Computed values

Calculations on the complex formed by an Al dopant on a Si site and an Al dopant on a Si site in 3C-SiC [F-43m] (3C polytype, charge -1, spin 1/2, about C2v symmetry, nucleus: C with 2 Si at 1.83 Å and 2 Al at 2.01 Å, with the most spin) with PBEsol on HSE06 geometries yield a ¹³C Fermi contact term a of 15.7 MHz, a ¹³C anisotropic hyperfine parameter b (A∥ = a + 2b) of 25.3 MHz and a spin-up minus spin-down electron count in the atom's Voronoi cell of 0.265 electrons.